Computed values

When ordered LaZn₂In₀.₅Ga₁.₅ [P4̄m2, #115] is calculated with DFT (r2SCAN), the average volume per atom is 20.3 Å³/atom. When BaPt2Au4 [I4/mmm] is calculated with DFT (r2SCAN), the average volume per atom is 19.8 Å³/atom. When intermetallic SrPd₂Ag₂Al [Cmmm, #65] is calculated with DFT (r2SCAN), the average volume per atom is 19.4 Å³/atom. We ran DFT (r2SCAN) on intermetallic Ca₂Hg [Pnma, #62] and found that its average volume per atom is 31.2 Å³/atom. When intermetallic NiPt₂Sn₄ [R3̄m, #166] is calculated with DFT (r2SCAN), the average volume per atom is 20.3 Å³/atom. We ran r²SCAN+rVV10 on palladium(IV) oxide [P6₃mc, #186] and found that its average volume per atom is 11.2 Å³/atom. When ordered Mg₀.₅Hg₀.₅SO₄ [C2/m, #12] is calculated with DFT (r2SCAN), the average volume per atom is 13.0 Å³/atom. We ran DFT (r2SCAN) on Pm₆ReO₁₂ (promethium rhenium oxide) [R3̄, #148] and found that its average volume per atom is 14.8 Å³/atom. When intermetallic Sr₂MgPd₄In₃ [P4̄m2, #115] is calculated with DFT (r2SCAN), the average volume per atom is 23.3 Å³/atom. We ran r²SCAN+rVV10 on C₂₃H₁₆O [P1̄, #2] and found that its average volume per atom is 9.4 Å³/atom. When intermetallic NiRu₂Ir₃ [C2/m, #12] is calculated with DFT (r2SCAN), the average volume per atom is 13.4 Å³/atom. We ran DFT (r2SCAN) on Na2PdPb [C2/m] and found that its average volume per atom is 25.5 Å³/atom. When intermetallic PdAgSn₄ [P4/mmm, #123] is calculated with DFT (r2SCAN), the average volume per atom is 24.1 Å³/atom. We ran DFT (r2SCAN) on intermetallic V₂MnGa₂ [C2/m, #12] and found that its average volume per atom is 14.0 Å³/atom. We ran DFT (r2SCAN) on Sr₃Rh₄Si₄ (strontium rhodium silicide) [Immm, #71] and found that its average volume per atom is 19.9 Å³/atom. We ran DFT (r2SCAN) on Ca2Cu3Si2 [C2/m] and found that its average volume per atom is 17.7 Å³/atom.